{"compound": "TaAgAu4", "space_group": "P4/mmm, tetragonal", "method": "DFT-r2SCAN", "per-atom electron population of the occupied Ta(5d) states": 4.1, "centroid of the occupied Ta 5d PDOS (E_F = 0) [eV]": -2.69, "per-atom electron population of the occupied Ag(4d) states": 9.9, "centroid of the occupied Ag 4d PDOS (E_F = 0) [eV]": -4.56, "per-atom electron population of the occupied Au(5d) states": 9.7, "centroid of the occupied Au 5d PDOS (E_F = 0) [eV]": -4.67}
{"compound": "Pd4Cu3Au2", "space_group": "C2/m, monoclinic", "method": "DFT-r2SCAN", "per-atom electron population of the occupied Pd(4d) states": 9.4, "centroid of the occupied Pd 4d PDOS (E_F = 0) [eV]": -2.35, "per-atom electron population of the occupied Cu(3d) states": 9.8, "centroid of the occupied Cu 3d PDOS (E_F = 0) [eV]": -2.08, "per-atom electron population of the occupied Au(5d) states": 9.7, "centroid of the occupied Au 5d PDOS (E_F = 0) [eV]": -4.32}
{"compound": "Y2FeSn2", "space_group": "C2/m, monoclinic", "method": "DFT-r2SCAN", "average Y Bader charge [e]": 1.56, "average Fe Bader charge [e]": -0.38, "average Sn Bader charge [e]": -1.37}
{"compound": "TiWB", "space_group": "Cmcm, orthorhombic", "method": "DFT-r2SCAN", "Re ε_r at 633 nm wavelength": 5.2, "imaginary part of the dielectric function at 633 nm": 25}
{"compound": "La3Ni8Al", "space_group": "R3m, rhombohedral", "method": "DFT-r2SCAN", "imaginary part of the interband dielectric function at 0.5 eV": 68, "imaginary part of the interband dielectric function at 0.75 eV": 45, "imaginary part of the interband dielectric function at 1 eV": 47, "imaginary part of the interband dielectric function at 1.25 eV": 40, "imaginary part of the interband dielectric function at 1.5 eV": 28, "imaginary part of the interband dielectric function at 2 eV": 25}
{"compound": "FrK2TaTe4", "space_group": "I-42m", "method": "r2SCAN+rVV10", "per-atom electron population of the occupied K(3p) states": 6.0, "DOS-weighted average of E − E_VBM over occupied K 3p states [eV]": -13.91, "per-atom electron population of the occupied Ta(5d) states": 3.7, "DOS-weighted average of E − E_VBM over occupied Ta 5d states [eV]": -1.89, "per-atom electron population of the occupied Te(5s) states": 1.8, "DOS-weighted average of E − E_VBM over occupied Te 5s states [eV]": -10.01}
{"compound": "LaRhIn3", "space_group": "Pnma", "method": "DFT-r2SCAN", "average volume per atom [Å³ per atom]": 24}
{"compound": "Ba2PtZn2", "space_group": "C2/m", "method": "DFT-r2SCAN", "DOS at the Fermi level [per eV per atom]": 0.56}
{"compound": "C16H20Cl2CuN4O10", "space_group": "P-1, triclinic", "method": "r2SCAN+rVV10", "B_0 [GPa]": 18}
{"compound": "Sc2Mg2Ag2AuZn", "space_group": "P-4m2, tetragonal", "method": "DFT-r2SCAN", "per-atom electron population of the occupied Zn(3d) states": 10, "centroid of the occupied Zn 3d PDOS (E_F = 0) [eV]": -7.34}
{"compound": "K3Ta3Si2O13", "space_group": "P-62m, hexagonal", "method": "r2SCAN with spin–orbit coupling", "valence-band spin splitting [meV]": 0.00, "conduction-band spin splitting [meV]": 0.00}
{"compound": "SrCu2Ga3", "space_group": "P6/mmm, hexagonal", "method": "DFT-r2SCAN", "DOS at the Fermi level [per eV per atom]": 0.26}
{"compound": "Sr2Pd5As2", "space_group": "P4/mmm, tetragonal", "method": "DFT-r2SCAN", "Re ε_r at 633 nm wavelength": 1.3, "imaginary part of the dielectric function at 633 nm": 11}
{"compound": "Fe3Ni13", "space_group": "P-6m2, hexagonal", "method": "DFT-r2SCAN", "volume dependence of the magnetic moment, ∂ln m/∂ln V": 0.52, "bulk modulus B [GPa]": 212}
{"compound": "CuMg2InS4", "space_group": "I-42m", "method": "DFT-r2SCAN", "B_0 [GPa]": 66}
{"compound": "K2ZrTe3O12", "space_group": "R-3m, rhombohedral", "method": "DFT-r2SCAN", "per-atom electron population of the occupied K(3p) states": 6.0, "DOS-weighted average of E − E_VBM over occupied K 3p states [eV]": -11.70, "per-atom electron population of the occupied Zr(4d) states": 1.8, "DOS-weighted average of E − E_VBM over occupied Zr 4d states [eV]": -3.05, "per-atom electron population of the occupied Te(5s) states": 0.6, "DOS-weighted average of E − E_VBM over occupied Te 5s states [eV]": -9.65}
{"compound": "BaAcBS4", "space_group": "P21/m, monoclinic", "method": "r2SCAN shifted to the HSE06 gap", "long-wavelength index of refraction": 2.29, "high-frequency dielectric constant ε_∞": 5.27, "refractive index at a wavelength of 589 nm": 2.39, "optical anisotropy Δn in the long-wavelength limit": 0.052, "optical birefringence at 589 nm": 0.060, "V_d": 20}
{"compound": "Ti8GaSb2", "space_group": "C2/m, monoclinic", "method": "DFT-r2SCAN", "magnetization M [μB per atom]": 0.0}
{"compound": "Mg14ZrNi", "space_group": "P-6m2, hexagonal", "method": "DFT-r2SCAN", "4d-projected local density of states at the Fermi level per eV per zirconium atom": 1.43, "3d-projected local density of states at the Fermi level per eV per nickel atom": 0.47}
{"compound": "BaP3", "space_group": "P21/c, monoclinic", "method": "r2SCAN+rVV10", "B_0 [GPa]": 45}
{"compound": "SrPtZn", "space_group": "P4/nmm, tetragonal", "method": "DFT-r2SCAN", "ρ × λ (worst axis) [×10⁻¹⁶ Ω m²]": 72.7}
{"compound": "Sr3Cu3Zn", "space_group": "Cmcm, orthorhombic", "method": "DFT-r2SCAN", "imaginary part of the interband dielectric function at 0.5 eV": 112, "imaginary part of the interband dielectric function at 0.75 eV": 65, "imaginary part of the interband dielectric function at 1 eV": 42, "imaginary part of the interband dielectric function at 1.25 eV": 28, "imaginary part of the interband dielectric function at 1.5 eV": 18, "imaginary part of the interband dielectric function at 2 eV": 11}
{"compound": "Mg3Pd4Ga4", "space_group": "Immm, orthorhombic", "method": "DFT-r2SCAN", "average volume per atom [Å³ per atom]": 17}
{"compound": "Mg2Ir2In", "space_group": "Immm, orthorhombic", "method": "DFT-r2SCAN", "calculated band gap [eV]": 0.0}